Cd1 Te1 [F-43m, no. 216], silicon–vacancy pair moving on the cadmium sublattice, zinc-blende, q=0 by r²SCAN => E_mig for 3D diffusion 1.93 eV, maximum E_saddle among steps that move the dopant 1.93 eV
In2 O3, V_O migration, bixbyite, q=+2 by r²SCAN (remark: not checked against measurements) => hopping barrier ΔEm for the second-shortest site-to-site jump (2.83 Å) 1.22 eV
O3 Y2 [Ia-3, no. 206], W_i migration, bixbyite, q=+2, unpaired electrons: 2 by HSE => E_mig for 3D diffusion 2.52 eV
Al2 O3, Ta_i migration, corundum, q=+2, unpaired electrons: 1 by RPA+ on r2SCAN's orbitals (remark: this method missed its lab check) => Em along [0 0 1] 2.99 eV